Calculated properties

At the optB88-vdW level, Ge1 S1 Se3 Sn1 (space group Pm) shows a ΔE_mix vs. P2/m SnGeSe4 and P2/m SnGeS4 of 11.20 meV/atom.
According to PBEsol, a (100) slab of Ag1 Cl3 Cu2 (space group I-4m2) (7.5 Å slab) has a theoretical direct band gap of 0.883 eV.
According to vdW-DF-cx, an isolated sheet of Ge1 Sb1 Sc1 Se4 (space group R3m) (2L) has a DOS near EF (about ±0.2 eV) of 0.363 states/eV per atom.
At the LDA level, a sheet of WHfSe4 (space group Cm) (1 layer) shows a DOS near EF (about ±0.2 eV) of 0.538 states/eV per atom.
According to r²SCAN, a neutral missing O atom (v_O) (site 2 of 3) in Ge1 O6 Si2 (space group C2) (36-atom simulation cell, with respect to the elemental phases) has an E_f of 4.41 eV.
At the PBE0@PBE level, Ga1 In1 O3 (space group R32) shows a theoretical maximum gap around the Fermi energy of 3.988 eV and a theoretical gap between the highest occupied and lowest unoccupied levels of 3.988 eV. Experiment gives Ga1 In1 O3 (β-Ga2O3 type, C2/m) a band gap of 3.3 eV (approximate).
At the optB88-vdW level, a neutral missing Fe atom (v_Fe) in B2 Fe1 Ni1 (space group Pmn2_1) (32-atom simulation cell, with respect to the elemental phases) (remark: doubtful: it includes the strain energy of another functional's geometry) shows an E_f of 1.42 eV.
At the PBE level, Ga2 Li4 Pd1 Pt1 (space group R3m) shows a DOS near EF (about ±0.4 eV) of 0.328 states/eV per atom.
At the r²SCAN level, a (100) slab of O2 Si1 (space group P2_1) (4.3 Å slab) shows a valence band maximum below the vacuum level of 8.77 eV. Measurements on O2 Si1 (amorphous) find an ionisation energy of 9.4 eV.
At the PBE level, Al2 Hg1 Se4 (space group C2) (biaxially strained by +3% in the (110) plane) shows a theoretical maximum gap around the Fermi energy of 1.538 eV and a theoretical gap between the highest occupied and lowest unoccupied levels of 1.538 eV.
According to PET-MAD-S 1.6 (machine-learned potential), a (110) slab of rock-salt NaH (8.5 Å slab) has a surface energy γ of 0.56 J/m^2.
At the PBEsol level, a (100) slab of Ge2 Hf3 (space group P4/mbm) (7.1 Å slab) shows a workfunction of 3.98 eV.
According to r²SCAN, Hf1 O6 Ru1 Sr2 (space group I4/m) has a DOS near EF (about ±0.2 eV) of 0.268 states/eV per atom, a spin polarization around the Fermi energy of -100 % and a maximum local spin moment of 1.122 Bohr magnetons.
At the MACE-MPA-0 (machine-learned potential) level, Al6 C2 N13 Sc9 (space group Cm) (two solute atoms far from each other) shows a pairwise interaction energy ΔE_int (positive = repulsive) of 0.267 eV.
At the rev-vdW-DF2 level, an isolated sheet of H2 Ni1 O2 (space group P-3m1) (2L) shows a directionally averaged hole effective mass (harmonic mean) of 1.124 m_e and a maximum local spin moment of 1.584 Bohr magnetons.
At the PBE level, a (11-20) slab of Al1 As3 In2 (space group P3m1) (6.3 Å slab) shows a valence band maximum below the vacuum level of 5.06 eV.
At the PBE level, Au1 V1 Zn2 (space group P4/mmm) (remark: doubtful: it includes the strain energy of another functional's geometry) shows a formation enthalpy of -0.04 eV per atom.
According to PBEsol, Mg2 S1 Te1 (space group Pmn2_1) has a highest Γ-point phonon frequency of the simulation cell of 337.5 cm-1.
According to r²SCAN, a neutral Al-on-As antisite (Al_As) in zinc-blende AlAs (space group F-43m) (Al-rich limit, 32-atom supercell) (remark: doubtful: it includes the strain energy of another functional's geometry) has an E_f of 2.94 eV.
According to PET-OMat-S (machine-learned potential), N3 Nb1 Ti2 (space group I4/mmm) has an isotropic shear modulus μ (Hill approximation) of 134.2 GPa, an isotropic Young's modulus in the Voigt–Reuss–Hill (VRH) scheme of 345.9 GPa, an elastic constant C11 of 446.0 GPa, an elastic constant C12 of 227.9 GPa, an elastic constant C13 of 139.8 GPa and an elastic constant C33 of 549.8 GPa.
According to HSE06@PBE, an isolated sheet of Ge1 Se2 Sn1 (space group Pmc2_1) (2L) (remark: doubtful) has an E_vac − E_CBM of 3.73 eV.
According to r²SCAN, a (111) slab of Pd1 Se2 (space group Pa-3) (3.6 Å slab) has a DOS near EF (about ±0.2 eV) of 0.981 states/eV per atom.
According to MACE-MPA-0 (machine-learned potential), a sheet of BC15 (far pair) has a pairwise interaction energy ΔE_int (positive = repulsive) of 0.005 eV.
At the PBEsol level, Cd4P6ICl (space group C2) shows a longitudinal sound speed in the polycrystalline material of 4.159 km s⁻¹, a polycrystalline transverse sound velocity of 2.300 km s⁻¹ and a Debye temperature from elastic constants of 269.3 K.